Computed values

## hydrogen interstitial defect in amorphous In-Ga-Zn oxide of metal composition In:Ga:Zn = 10:1:1, mean over sites
HSE06 (relaxed in HSE06) + transition-state theory with r2SCAN prefactors results
remark: a learned potential made the glass; not checked against measurements; in r2SCAN it would probably ionise first at some sites
log10 k$_{hop}$(100 °C) in s⁻¹, minimum-E$_{a}$ H migration between metal cations, defect charge -1: 1.4

## interstitial O in amorphous InGaZnO4 (cooled at 3 K/ps), mean over sites
HSE06 + transition-state theory with r2SCAN prefactors results
remark: a learned potential made the glass; not checked against measurements; it may sooner change its charge at most sites; a lower hop is often missed
log10(rate/s⁻¹) of O-O bond migration to a new O pair, lowest barrier, q = 0, T = 100 °C: -4.6
log10(rate/s⁻¹) of O-O bond migration to a new O pair, lowest barrier, q = 0, T = 250 °C: 0.5
log10(rate/s⁻¹) of O-O bond migration to a new O pair, lowest barrier, q = 0, T = 400 °C: 3.3